HSE06 predicts that a sulfur-for-oxygen substitution next to an oxygen vacancy in monoclinic hafnium dioxide (on O bonded to 3 Hf at 2.08 Å on average and O bonded to 3 Hf at 2.08 Å on average, magnetization 1 μB per cell at charge +3 and 0 μB per cell at charge +2, not the lowest-energy form at charge +3) (remark: it has rearranged away from the named sites; one charge is never the lowest (negative U); the carrier changes its orbital on the way; the host also self-traps holes; from an extrapolated curve; such barriers missed their lab check, and real ones can be far lower) has a classical capture barrier from the configuration-coordinate curves (hole capture at charge +2) of 0.02 eV.